Calculated properties

We ran r2SCAN with spin-orbit coupling in second variation on Fe5B6 (Cmmm) and found that its r2SCAN orbital moment on the atom with the largest magnetic moment is 0.018 Bohr magnetons.